Simulation summary

r²SCAN run on V-Pt-Al compound V6PtAl5 (Immm) finished: maximum sphere-projected spin moment = 1.71 μ_B
r²SCAN run on PbTiO3 (lead titanate) (P2/c) finished: formation energy relative to the convex hull = 52 meV atom⁻¹, atomization energy per atom = 5.70 eV/atom, mass per unit volume = 5.90 g/cc, energy of formation including the spin-orbit interaction = -2.434 eV/atom; vs measured: PbTiO3 (perovskite, P4mm): density = 8.014 g/cm³ (from unit-cell volume); PbTiO3 (tetragonal, P4mm): formation enthalpy = -1145.2 kJ/mol (298 K)
r²SCAN run on Mn2RhS4 (manganese rhodium sulfide) (Imma) finished: maximum sphere-projected spin moment = 4.02 μ_B, mean spin splitting ⟨ΔEs⟩ of the filled bands (topmost 1 eV) = 0.047 eV, average spin splitting within 1 eV above the conduction band minimum = 0.052 eV, maximum current spin polarization = 25 %, energy by which the best altermagnetic configuration is favored over the best non-altermagnetic one = 7.7 meV per magnetic atom
r²SCAN run on Y3AgAu2 (P4/mmm) finished: interband imaginary permittivity ε″ at 3 eV = 6.2, interband imaginary permittivity ε″ at 5 eV = 6.3